Crystal; System; Theory; Remark; Reactive adsorption energy from the gas (negative if exothermic) [eV]
adsorbed BF3 on Si(111):CH3 with every surface Si site bearing one CH3; coverage 0.87 per nm², reacted: split into BCH3F2 (with CH3 from the surface, unbound) and F (on Si), 1 B-F bond opened; ωB97M-V//r2SCAN+rVV10; "not checked against measurements; other products may be lower"; -0.36